First-principles data

When a film of Pt2Si(112) (I4/mmm) on TaN(100) (Fm-3m), coincidence cell 2 is calculated with r2SCAN+rVV10, the work of separation is 2.53 J/m², the shortest distance across is 2.52 Å and the contact potential is 2.18 eV.
When a film of Mo3Al2C(100) (P4_132) on TiN(100) (Fm-3m) is calculated with r2SCAN+rVV10, the work of separation is 3.11 J/m², the shortest distance across is 2.00 Å and the contact potential is 1.39 eV.
When P63/mmc PdTe(10-10) on Fm-3m CsH(100) is calculated with r2SCAN+rVV10 (remark: this method failed a lab check: work of separation), the work of separation is 0.292 J/m².
When Fm-3m ThN(111) on P-4m2 Ga2AsP(100) [zincblende (110)], fit 4 is calculated with r2SCAN+rVV10 (remark: this method failed a lab check: work of separation), the work of separation is 2.39 J/m².
We ran r2SCAN+rVV10 on a film of La10Si8O3(10-10) (P6/mmm) on Ni3Se2(01-12) (R32) and found that its work of separation is 2.10 J/m², its shortest distance across is 2.23 Å and its contact potential is -1.89 eV.
When a film of B13C2(0001) (R-3m) on Cr2AlC(0001) (P6_3/mmc) is calculated with r2SCAN+rVV10, the work of separation is 5.25 J/m², the shortest distance across is 2.12 Å and the contact potential is 0.272 eV.
When Pa-3 RuSe2(100) on F-43m InP(100) is calculated with r2SCAN+rVV10, the work of separation is 1.35 J/m², the shortest distance across is 2.51 Å and the interface dipole is 0.472 eV.
When F-43m CdTe(110) on I-42d CdSiAs2(110) is calculated with r2SCAN+rVV10, the work of separation is 0.450 J/m², the shortest distance across is 2.57 Å and the interface dipole is -0.0722 eV.
We ran r2SCAN+rVV10 on Im-3m Li(110) on Cmc21 MoP2(111) and found that its work of separation is 2.13 J/m², its shortest distance across is 2.38 Å and its contact potential is -1.58 eV.
When I4/mmm Ca4As2O(101) on R-3m RbHoS2(0001) is calculated with r2SCAN+rVV10, the work of separation is 0.797 J/m², the shortest distance across is 2.67 Å and the interface dipole is 2.75 eV.
We ran r2SCAN+rVV10 on a film of TaP(101) (I4_1md) on Al4C3(0001) (R-3m) (remark: this method failed a lab check: work of separation) and found that its work of separation is 1.33 J/m².
When a film of C(0001) (P6_3/mmc) on K2O(111) (Fm-3m) is calculated with r2SCAN+rVV10 (remark: this method failed a lab check: work of separation), the work of separation is 0.364 J/m².